First-principles data

SOGGA11 gives B3N2P (Imm2) (+3.6% biaxial strain in the (100) plane, other dimensions held) (remark: doubtful: the gap is so narrow that the bands may be crossed or inverted) a calculated minimum direct energy gap of 0.072 eV.
HISS gives NaAlSe2 (No. 15) (ε_biax = -1.6% in the (001) plane) a calculated minimum direct energy gap of 4.080 eV.
HISS gives Al3NO3 (No. 166) a calculated minimum direct energy gap of 6.939 eV.
r2SCAN gives FrNa2I2Br (No. 8) a calculated minimum direct energy gap of 3.727 eV.
HSE06 predicts that Sc2InAl2N5 (No. 166) has a calculated minimum direct energy gap of 2.869 eV and an orientationally averaged effective hole mass (harmonic average) of 0.611 m₀.
DD-r²SCANH gives CsBaP (No. 129) a calculated minimum direct energy gap of 2.050 eV.
HSE06 predicts that Mg6SO3Se2 (No. 1) (biaxially strained by +3% in the (100) plane, cell otherwise fixed) has a calculated minimum direct energy gap of 2.584 eV.
RS-DDH predicts that GeSi5C6 (No. 21) (using the SnSi5C6 cell parameters) has a calculated minimum direct energy gap of 2.367 eV.
HSE06 gives InAlPAs (No. 160) (at 1 gigapascals) a calculated minimum direct energy gap of 2.139 eV.
M08-HX predicts that TiSi3C4 (P3m1) (+2.4% uniaxial strain along [1-100], other dimensions held) has a calculated minimum direct energy gap of 4.437 eV.
HISS gives Ba2ZnF6 (No. 164) (+1.5% axial strain in the [0001] direction) a calculated minimum direct energy gap of 9.430 eV.
GLLB-SC predicts that GeSi5 (No. 119) has a calculated minimum direct energy gap of 1.026 eV.